Computed values

We ran r2SCAN+rVV10 on the band of the umbrella of CH3 bonded to C (mixed with the antisymmetric deformation of CH3 bonded to C; the higher in wavenumber of 2 such; one mode per cell) at the reacting site after the step ZnEt2 → ZnEt* + Et* on pristine Mo(110) slab (1.1 nm² cell) (remark: the product may have lower forms) and found that its share of the named motion in the band is 47 %.
When the band of the bend of OH bonded to Si (mixed with the Si-O stretch of OH bonded to Si; motion of the slab's own bonds; one mode per cell) at the reacting site before the step O-SiMe3* + SiH2Cl2 → O-SiH2Cl* + SiMe3Cl (earlier: SiMe3(NMe2) binds at O-H and loses NMe2 as HNMe2) on α-cristobalite SiO2(101) slab bearing 4.9 single silanols (≡Si-OH) per square nanometer of surface (1.6 nm² cell) is calculated with r2SCAN+rVV10, the share of the named motion in the band is 63 %.
When the band of the rock of SiH2 bonded to two O (mixed with the skeletal bend at SiH2 bonded to two O; one mode per cell) at the reacting site after the step O-H* + O-SiH2(NHtBu)* → (O)2SiH2* + tBuNH2 (earlier: SiH2(NHtBu)2 binds at O-H and loses NHtBu as tBuNH2) on a-InGaZnO4 with 6.9 surface OH sites per nm² (1.2 nm² cell) is calculated with r2SCAN+rVV10 (remark: one small patch, and a learned potential made the glass; the product may have lower forms), the share of the named motion in the band is 45 %.
We ran r2SCAN+rVV10 on the band of the skeletal bend at Si bonded to three C and three Ru (mixed with the symmetric Ru-Si stretch of Si bonded to three C and three Ru; Ru-C stretch of CH3 bonded to Ru and Si; one mode per cell) at the reacting site after the step SiHMe3 → SiMe3* + H* on pristine Ru(0001) slab (1.0 nm² cell) (remark: the product may have lower forms) and found that its share of the named motion in the band is 27 %.
We ran r2SCAN+rVV10 on the band of the twist of NH2 bonded to Hf and Si (mixed with the rock of NH2 bonded to Hf and Si; the lower in wavenumber of 2 such; one mode per cell) at the reacting site after the step N-H* + N-Hf(NH2)3* → (N)2Hf(NH2)2* + NH3 (earlier: HfCl4 binds at N-H and loses Cl as HCl, then NH3 replaces the grafted group's Cl with NH2, releasing HCl (three times)) on β-Si3N4(0001) with 6.0 NH2/nm² and 6.0 NH/nm² (1.5 nm² cell) (remark: the product may have lower forms) and found that its share of the named motion in the band is 24 %.
We ran r2SCAN+rVV10 on the band of the skeletal bend at C bonded to three Ir and O (mixed with the antisymmetric Ir-C stretch of C bonded to three Ir and O; skeletal bend at Ir bonded to C and 9 Ir; one mode per cell) at the reacting site after the step CoCp(CO)2 → Co(C5H5)(CO)* + CO* on pristine Ir(111) slab (1.0 nm² cell) (remark: the product may have lower forms) and found that its share of the named motion in the band is 38 %.
We ran r2SCAN+rVV10 on the band of the antisymmetric Mo-O stretch of O bonded to two Hf and Mo (mixed with the symmetric Hf-O stretch of O bonded to two Hf and Mo; the lower in wavenumber of 2 such; one mode per cell) at the reacting site after the step O-H* + O-MoO2Cl* → (O)2MoO2* + HCl (earlier: MoO2Cl2 binds at O-H and loses Cl as HCl) on hydroxylated m-HfO2(001) (7.6 μ-OH per nm²) (1.1 nm² cell) (remark: the product may have lower forms; less sure, as it couples to atoms that were held) and found that its share of the named motion in the band is 48 %.